Calculated properties

Task: estimate the hybrid DFT (HSE06) result for enargite-type copper thiophosphate.
Answer: calculated bandgap 2.25 eV